First-principles data

At the HSE06 on r²SCAN geometries level, an O atom (bonded to 1 In, 2 Ga and 1 Zn; 2.71 Å from the defect) at an O vacancy (charge 0; the missing O was bonded to 3 In and 1 Zn; nearest metals In at 1.4 Å, In at 2.0 Å, In at 2.7 Å, Zn at 2.7 Å and Ga at 3.1 Å) in a-InGaZnO<sub>4</sub> model prepared by cooling at 3 K/ps (remark: such values missed their lab check; a learned potential made the glass; it may ionize in a larger cell) shows an electric quadrupole coupling constant C_Q of the O-17 nucleus of 3.00 MHz.